First-principles data

Within Hartree-Fock, BaAg2O2 [I41/amd] is found to have a lowest optical phonon frequency at Γ (imaginary shown as negative) of -75.00 cm⁻¹.

Ta2Te [P4/nmm] was studied in r²SCAN+D3(BJ), where its lowest optical phonon frequency at Γ (imaginary shown as negative) equals 25.26 cm⁻¹.

Cu4PdZr [F-43m, #216] was studied in DFT-r2SCAN, where its lowest optical phonon frequency at Γ (imaginary shown as negative) equals 112.2 cm⁻¹.

Within DFT-PBEsol, Au2NSr4 [I4/mmm, #139] is found to have a lowest optical phonon frequency at Γ (imaginary shown as negative) of 39.98 cm⁻¹.

Within SevenNet-l3i5 (machine-learned potential), AgGa3La2 [Cm, #8] is found to have a lowest optical phonon frequency at Γ (imaginary shown as negative) of 24.07 cm⁻¹.

Within DFT-r2SCAN, LaYCN2O2 [P3m1] (at 20 GPa) is found to have a lowest optical phonon frequency at Γ (imaginary shown as negative) of 94.55 cm⁻¹.

Within DFT-r2SCAN, Ga5P3Sb2 [R3m, #160] is found to have a lowest optical phonon frequency at Γ (imaginary shown as negative) of 39.16 cm⁻¹.

Within PBEsol+D3, BaSrTe2 [R-3m, #166] (under uniaxial strain of +3% in the [11-20] direction, other dimensions fixed) is found to have a lowest optical phonon frequency at Γ (imaginary shown as negative) of 78.90 cm⁻¹.

SrMgAu2Sn [I-4m2] was studied in SevenNet-0 (machine-learned potential), where its lowest optical phonon frequency at Γ (imaginary shown as negative) equals 38.45 cm⁻¹.

Within GFN1-xTB (tight binding), NaCl-type AsIn (under uniaxial strain of -3% in the [110] direction) is found to have a lowest optical phonon frequency at Γ (imaginary shown as negative) of 200.4 cm⁻¹.

As4NbTa [Cm, #8] (under uniaxial strain of +1.5% in the [001] direction) was studied in DFT-PBEsol, where its lowest optical phonon frequency at Γ (imaginary shown as negative) equals 125.7 cm⁻¹.

Within DFT-r2SCAN, AsNbO5 [P4/n, #85] is found to have a lowest optical phonon frequency at Γ (imaginary shown as negative) of 95.59 cm⁻¹.